- Ca2SbBr (No. 166): r²SCAN, of the electrons alone, at long wavelengths birefringence 0.244, refraction index 2.443
- cubic zinc selenide: r²SCAN, of the electrons alone, at long wavelengths birefringence 0.000, refraction index 2.528 [experiment: refractive index 2.4 (mean value)]
- Na2SiO3 (sodium metasilicate) (No. 36): HSE06, of the electrons alone, at long wavelengths birefringence 0.017, refraction index 1.505 [experiment: refractive index 1.52 (orthorhombic, single listed value)]
- Li2PbO3 (lithium metaplumbate) (No. 15): HSE06, of the electrons alone, at long wavelengths birefringence 0.149, refraction index 2.088